At the MACE-MPA-0 (machine-learned potential) level, LaIrSi3 (space group I4mm) (-0.75% biaxial strain in the (110) plane) shows a lowest optical phonon at the zone centre (negative if imaginary) of 103.2 cm⁻¹.

According to PBE, α-Co (biaxially strained by -0.8% in the (0001) plane) has a lowest optical phonon at the zone centre (negative if imaginary) of 151.0 cm⁻¹.

According to PBE, SnSiC2 (space group P-4m2) has a lowest optical phonon at the zone centre (negative if imaginary) of 230.8 cm⁻¹, a mean electronic relative permittivity of 8.557 and a long-wavelength refractive index (mean over directions) of 2.925.

According to PBEsol, CsCl-type HgLi (+1.5% [110] uniaxial strain) has a lowest optical phonon at the zone centre (negative if imaginary) of 275.0 cm⁻¹.

According to PBE+D3(BJ), tetragonal BiOI (space group P4/nmm) has a lowest optical phonon at the zone centre (negative if imaginary) of 51.78 cm⁻¹, a mean electronic relative permittivity of 7.933 and a long-wavelength refractive index (mean over directions) of 2.817.

At the PBEsol level, WTaAs2 (space group Pmm2) (biaxially strained by -2.4% in the (100) plane) shows a lowest optical phonon at the zone centre (negative if imaginary) of 73.02 cm⁻¹.

According to PBEsol, Sn2GeSiO8 (space group Cmmm) has a lowest optical phonon at the zone centre (negative if imaginary) of 120.5 cm⁻¹ and a mean electronic relative permittivity of 4.353.

At the MACE-MPA-0 (machine-learned potential) level, Hf3Co3GeSi2 (space group P-6) shows a lowest optical phonon at the zone centre (negative if imaginary) of 89.20 cm⁻¹.

At the PBE level, GeSi7 (space group Cmm2) (at 3 gigapascals) shows a lowest optical phonon at the zone centre (negative if imaginary) of 99.47 cm⁻¹.

At the SevenNet-0+D3(BJ) (machine-learned potential) level, ZnMgSe2 (space group Pmn2_1) shows a lowest optical phonon at the zone centre (negative if imaginary) of 54.99 cm⁻¹.

According to PET-OMAD-S (machine-learned potential), wurtzite BN (strained +3.38% in shear between [1-100] and [11-20]) has a lowest optical phonon at the zone centre (negative if imaginary) of 441.8 cm⁻¹.

At the r2SCAN level, a 2D sheet of ZrS2 shows a lowest optical phonon at the zone centre (negative if imaginary) of 159.0 cm⁻¹.

According to SevenNet-l3i5 (machine-learned potential), Ag3CuNi2Sn2 (space group P-4m2) (remark: doubtful: it relaxed to a cell whose proportions differ from the given one's by over 8%) has a lowest optical phonon at the zone centre (negative if imaginary) of 73.62 cm⁻¹.

At the MACE-MPA-0 (machine-learned potential) level, LaB12Pb (space group P4/mmm) shows a lowest optical phonon at the zone centre (negative if imaginary) of 62.27 cm⁻¹.

According to PBEsol, In2AlN3 (space group Imm2) (-2.4% uniaxial strain along [001]) has a lowest optical phonon at the zone centre (negative if imaginary) of 111.0 cm⁻¹.

At the PBE+D3(BJ) level, CuLi2Br3 (space group P-3m1) shows a lowest optical phonon at the zone centre (negative if imaginary) of 50.84 cm⁻¹.

According to LDA, galena (PbS) (space group Fm-3m) (-1.5% uniaxial strain along [001]) has a lowest optical phonon at the zone centre (negative if imaginary) of 82.11 cm⁻¹.

According to PBE, rock-salt PbSe (space group Fm-3m) (-1% biaxial strain in the (111) plane) has a lowest optical phonon at the zone centre (negative if imaginary) of 30.04 cm⁻¹.

At the PBEsol level, Be2CaAs2 (space group P-3m1) (+2% [0001] uniaxial strain) shows a lowest optical phonon at the zone centre (negative if imaginary) of 82.08 cm⁻¹.

According to PBEsol+D3, GaBP2 (space group R3m) has a lowest optical phonon at the zone centre (negative if imaginary) of 116.8 cm⁻¹.

At the PET-OMat-S (machine-learned potential) level, CoNiB2 (space group P2_1/m) shows a lowest optical phonon at the zone centre (negative if imaginary) of 187.5 cm⁻¹.

At the PBEsol level, Ga2Ba (space group P4/nmm) shows a lowest optical phonon at the zone centre (negative if imaginary) of 74.60 cm⁻¹.

At the PET-OMat-S (machine-learned potential) level, GeCSn6 (space group Cm) shows a lowest optical phonon at the zone centre (negative if imaginary) of 23.76 cm⁻¹.

According to CHGNet 0.3.0 (machine-learned potential), GeWO5 (space group I4mm) has a lowest optical phonon at the zone centre (negative if imaginary) of -61.37 cm⁻¹.

At the LDA level, MoWS4 (space group P-6m2) (+1.5% [0001] uniaxial strain) shows a lowest optical phonon at the zone centre (negative if imaginary) of 28.94 cm⁻¹.

According to PBE, a 2D sheet of GeSSe (under an in-plane biaxial strain of -3%) (remark: doubtful: the k-mesh, or the interpolation on it, may be too coarse) has a lowest optical phonon at the zone centre (negative if imaginary) of 123.1 cm⁻¹.

At the PBE level, Rb5Cl4I (space group P4/mmm) (on the lattice of Cs5Cl4I) shows a lowest optical phonon at the zone centre (negative if imaginary) of -27.42 cm⁻¹.

According to SevenNet-l3i5 (machine-learned potential), WNb7CN5 (space group Amm2) has a lowest optical phonon at the zone centre (negative if imaginary) of 74.74 cm⁻¹.

At the rigid-ion Morse (force field) level, ZnMg6O7 (space group C2/m) shows a lowest optical phonon at the zone centre (negative if imaginary) of 142.6 cm⁻¹.

At the PET-OMAD-S (machine-learned potential) level, TaNbC (space group P3m1) shows a lowest optical phonon at the zone centre (negative if imaginary) of 138.8 cm⁻¹.

According to PET-OMat-S+D3(BJ) (machine-learned potential), YIn5N6 (space group P-3m1) has a lowest optical phonon at the zone centre (negative if imaginary) of 60.44 cm⁻¹.

According to PET-OMat-S (machine-learned potential), Ni2CoRuSi8 (space group P4mm) has a lowest optical phonon at the zone centre (negative if imaginary) of 93.81 cm⁻¹.